When YMgPd4Ga2 (P4/mmm) is calculated with DFT-r2SCAN, the field gradient Vzz (Pd) is -2.41 ×10²¹ V/m², the field gradient's asymmetry (Pd) is 0.90, the quadrupole coupling size (Pd) is 38.4 MHz and the highest NQR line (Pd) is 10.3 MHz.
When NbZnGa2 (P4/mmm) is calculated with DFT-r2SCAN, the electrons per atom (filled shells, Nb 4d) is 4.8, the band centre from the Fermi level (filled shells, Nb 4d) is -3.06 eV, the electrons per atom (filled shells, Zn 3d) is 9.9, the band centre from the Fermi level (filled shells, Zn 3d) is -8.34 eV, the electrons per atom (filled shells, Ga 4s) is 1.1 and the band centre from the Fermi level (filled shells, Ga 4s) is -7.77 eV.
We ran r²SCAN+U on Na2MnGeO4 (Pc) and found that its mean spins with what they induce (Mn) is 5 μB.
We ran DFT-HSE06 on TlTmSnBr6 (P312) (remark: 4f levels left out) and found that its calculated least direct gap is 3.99 eV, its calculated band gap with spin-orbit coupling is 3.71 eV and its calculated least direct gap with spin-orbit coupling is 3.81 eV.
We ran r²SCAN+rVV10 on BaPu2Se4 (Cmcm) and found that its hole mass (along b) is 11 m_e and its hole mass (along a) is 15 m_e.
We ran DFT-r2SCAN on Zr4BiSbAs2 (P-6m2) and found that its electrons per atom (filled shells, Sb 5s) is 1.5, its band centre from the Fermi level (filled shells, Sb 5s) is -9.75 eV, its electrons per atom (filled shells, Sb 5p) is 3.7, its band centre from the Fermi level (filled shells, Sb 5p) is -2.96 eV, its electrons per atom (filled shells, As 4s) is 1.5 and its band centre from the Fermi level (filled shells, As 4s) is -11.94 eV.
We ran r²SCAN+rVV10 on UIBr2 (Cmcm) and found that its quadrupole coupling size (Br) is 63.0 MHz and its highest NQR line (Br) is 33.1 MHz.
We ran DFT-r2SCAN on SrNi2Ir (Pmmn) and found that its quadrupole coupling size (Ni) is 20.5 MHz and its highest NQR line (Ni) is 10.8 MHz.